Compound & System & Theory & Remark & Result \\
\hline
parallel bilayer of GaS with its upper layer shifted 5/12 of the cell's long diagonal from AbbA AbbA stacking & at -2% biaxial strain, sites lettered from the bottom, anions in capitals, AbbA BccB is at 1/3 & r2SCAN+rVV10 & not checked against measurements & relative stacking energy (AbbA BccB set to zero) 6.60 meV per unit cell; perpendicular distance between facing atomic planes of neighbouring layers 3.269 angstrom; electrostatic potential difference (vacuum above minus vacuum below) -7.7 mV \\
bilayer of GaSe-type Ga2SSe (S-Ga-Ga-Se from the bottom) on GaS in AbbA AbbA stacking & sites lettered from the bottom, anions in capitals, strained to a common lattice & r2SCAN+rVV10 & not checked against measurements & relative stacking energy (AbbA BccB set to zero) 66.38 meV per unit cell; perpendicular distance between facing atomic planes of neighbouring layers 3.830 angstrom; electrostatic potential difference (vacuum above minus vacuum below) 214.8 mV \\
bilayer of GaSe-type Ga2SSe (Se-Ga-Ga-S from the bottom) on GaSe-type Ga2SSe (S-Ga-Ga-Se from the bottom) with its upper layer shifted 5/12 of the cell's long diagonal from AbbA AbbA stacking & sites lettered from the bottom, anions in capitals, AbbA BccB is at 1/3 & r2SCAN+rVV10 & not checked against measurements & relative stacking energy (AbbA BccB set to zero) 6.87 meV per unit cell; perpendicular distance between facing atomic planes of neighbouring layers 3.402 angstrom; electrostatic potential difference (vacuum above minus vacuum below) -10.7 mV \\
parallel bilayer of GaSe-type AlSe in AbbA AbbA stacking & sites lettered from the bottom, anions in capitals & r2SCAN+rVV10 & not checked against measurements & relative stacking energy (AbbA BccB set to zero) 59.73 meV per unit cell; perpendicular distance between facing atomic planes of neighbouring layers 3.982 angstrom \\